Computed values

SiO2(101) (α-cristobalite, single SiOH: 4.9 nm⁻²), C atom (in C6H17HfN2O2; bonded to 3 H and C; one of 2 alike) of the adsorbed product of the step O-Hf(NEtMe)3* + H2O2 → O-Hf(NEtMe)2(OOH)* + HNEtMe (earlier: Hf(NEtMe)4 binds at O-H and loses NEtMe as HNEtMe), θ = 0.61 nm⁻² by r2SCAN ΔSCF on r2SCAN+rVV10 geometries (remark: not checked against measurements; the product may have lower forms) => C 1s CLS (ref.: C bonded to 3 H and 1 C in gaseous Hf(NMeEt)4) -0.37 eV, initial-state part of the C 1s shift (relative to C bonded to 3 H and C in gaseous Hf(NEtMe)4) 0.21 eV, final-state (screening) part of the C 1s shift (relative to C bonded to 3 H and C in gaseous Hf(NEtMe)4) -0.58 eV
bare (110)-oriented molybdenum surface, C atom (bonded to 3 H and Al, and to Mo of the surface; one of 3 alike) of intact adsorbed AlMe3, θ = 0.89 nm⁻² by PBEsol ΔSCF on r2SCAN+rVV10 geometries (remark: not checked against measurements; at best metastable, as a reacted form is lower) => C 1s CLS (reference: C bonded to 3 H and Al in TMAl gas, WF of the adsorbate-free surface added) -1.27 eV
bare α-Al2O3(0001), C atom (bonded to N and 3 C; C-N 1.50 Å, C-C 1.52 to 1.53 Å) of intact adsorbed W(NtBu)2(NMe2)2, coverage 0.73 per nm² by r2SCAN ΔSCF on r2SCAN+rVV10 geometries (remark: not checked against measurements) => core-level C 1s binding-energy shift (relative to C bonded to N and 3 C in gaseous W(NtBu)2(NMe2)2) 0.29 eV, initial-state part of the C 1s shift (relative to C bonded to N and 3 C in gaseous W(NtBu)2(NMe2)2) 1.10 eV, final-state (screening) part of the C 1s shift (relative to C bonded to N and 3 C in gaseous W(NtBu)2(NMe2)2) -0.81 eV
clean Si(100)-p(2×2) surface with asymmetric dimers, C atom (in C6H7; bonded to 3 C, and to Si of the surface) of reacted Pt(MeCp)Me3 (split into C8H13Pt (on Si) and CH3 (on Si)), θ = 0.85 nm⁻² by r2SCAN ΔSCF on r2SCAN+rVV10 geometries (remark: not checked against measurements; other products may be lower) => core-level C 1s binding-energy shift (relative to C bonded to 3 C and Pt in gaseous Pt(MeCp)Me3) -0.69 eV, initial-state part of the C 1s shift (relative to C bonded to 3 C and Pt in gaseous Pt(MeCp)Me3) 0.81 eV, final-state (screening) part of the C 1s shift (relative to C bonded to 3 C and Pt in gaseous Pt(MeCp)Me3) -1.50 eV
amorphous InGaZnO4 surface with OH at an areal density of 6.9 nm⁻², C atom (in C6H18N3Si; bonded to 3 H and N; one of 6 alike) of reacted SiH(NMe2)3 (split into C6H18N3Si (on O) and H (on Ga)), θ = 0.86 nm⁻² by HSE06 ΔSCF on r2SCAN+rVV10 geometries (remark: not checked against measurements; one small patch, and a learned potential made the glass; the surface is metastable, as it has a lower form; other products may be lower) => C 1s core-level shift (CLS) referenced to C with 3 H and one N as bonded neighbors in the free tris(dimethylamino)silane (3DMAS) molecule -0.33 eV
amorphous HfO2 surface with OH at an areal density of 6.7 nm⁻², C atom (bonded to 3 H and N; one of 8 alike) of intact adsorbed Zr(NMe2)4, θ = 0.84 nm⁻² by HSE06 ΔSCF on r2SCAN+rVV10 geometries (remark: not checked against measurements; one small patch, and a learned potential made the glass; at best metastable, as a reacted form is lower; a bond of the surface opens) => C 1s core-electron binding energy shift (ΔCEBE) from C attached to 3 H and one N in gaseous Zr(N(CH3)2)4 -0.45 eV
clean RuAl(110) surface, C atom (in CH3; bonded to 3 H, and to 2 Ru and Al of the surface) of reacted SiMe3(OMe) (split into C3H9OSi (on Al and Ru) and CH3 (on Al and Ru)), θ = 1.00 nm⁻² by RPBE ΔSCF on r2SCAN+rVV10 geometries (remark: not checked against measurements; other products may be lower) => core-level C 1s binding-energy shift (relative to C bonded to 3 H and O in gaseous SiMe3(OMe), after adding the adsorbate-free surface's work function) -3.22 eV
clean NiSi(010) surface (indexed in Pnma with b as the shortest axis), C atom (bonded to H, O and 2 C) of intact adsorbed iPrOH, θ = 0.89 nm⁻² by r2SCAN ΔSCF on r2SCAN+rVV10 geometries (remark: not checked against measurements; the thin slab distorts; the surface is metastable, as it has a lower form) => core-level C 1s binding-energy shift (relative to C bonded to H, O and 2 C in gaseous iPrOH, after adding the adsorbate-free surface's work function) -0.37 eV, initial-state part of the C 1s shift (relative to C bonded to H, O and 2 C in gaseous iPrOH, after adding the adsorbate-free surface's work function) 1.95 eV, final-state (screening) part of the C 1s shift (relative to C bonded to H, O and 2 C in gaseous iPrOH, after adding the adsorbate-free surface's work function) -2.32 eV
hydroxylated m-ZrO2(-111) slab with 4.5 bridge-bonded OH per nm² of surface, C atom (bonded to 3 H and C; one of 2 alike) of intact adsorbed acetylacetone (enol), θ = 0.75 nm⁻² by HSE06 ΔSCF on r2SCAN+rVV10 geometries (remark: not checked against measurements; at best metastable, as a reacted form is lower; a bond of the surface opens) => C 1s CLS (zero at C attached to 3 H and C in gas-phase acacH, with a heavy-atom bond length of 1.50 Å) -1.15 eV
Ru(0001), with a quarter layer of O in hcp hollows (2×2), C atom (bonded to 3 H and Al; one of 2 alike) of intact adsorbed AlMe2Cl, coverage 0.99 per nm² by PBEsol ΔSCF on r2SCAN+rVV10 geometries (remark: not checked against measurements) => chemical shift of the carbon 1s binding energy relative to carbon bound to 3 H and Al in vapour-phase dimethylaluminium chloride, after adding the work function that the surface has before adsorption -1.86 eV
4H-carborundum [No. 186], point defect Cl(C), 4H polytype, charge +3, on the C site with 4 Si at 1.89 Å, atom: C with 4 Si at 1.82 to 1.91 Å, 3.2 Å from the defect by PBEsol ΔSCF on r2SCAN geometries (remark: such values missed their lab check) => C 1s XPS chemical shift vs. the equivalent site in the defect-free crystal 1.33 eV, C 1s core-level shift with respect to the site-averaged pristine bulk value 1.30 eV